DFT results

Calculations on InSnSb in #156 with Meep, on r2SCAN+rVV10 yield a dense L/S contrast of the mask of 93.0 % and a mask's best-focus shift between two pitches of 16.6 nm.